{"compound": "rocksalt barium telluride", "method": "r2SCAN+rVV10", "electron density of states mass [m_e]": 0.96, "effective density of conduction states at 300 K [per cm³]": 2.4e+19, "distance to the next conduction band [eV]": 2.88, "hole mass [m_e]": 0.64, "hole density of states mass [m_e]": 1.6, "effective density of valence states at 300 K [per cm³]": 5.1e+19}